DFT results

- SrN3Br [#11]: DFT-r2SCAN mean electron effective mass 1.09 m_e
- BiN2F5 [Immm]: rVV10 mean electron effective mass 1.57 m_e